Task: estimate the ωB97X-D3(BJ) result for the product complex of the gas-phase ligand exchange Rh(C2H4)2(acac) + GeH4 → RhH(C2H4)2 + GeH3OC(CH3)(CHC(CH3)(O)) (singlet; acac: acetylacetonate).
Answer: Rh-O distance (bond that the reaction breaks) 3.35 Å, Rh-O Mayer bond order (bond that the reaction breaks) 0.02, Ge-H distance (bond that the reaction breaks) 3.03 Å, Ge-H Mayer bond order (bond that the reaction breaks) 0.00, Rh-H distance (bond that the reaction forms) 1.49 Å and Rh-H Mayer bond order (bond that the reaction forms) 0.95